Q: What does LAK give for potassium magnesium phosphide (KMgP) (space group P6<sub>3</sub>/mmc)?
A: The volume per atom is 27 Å^3/atom.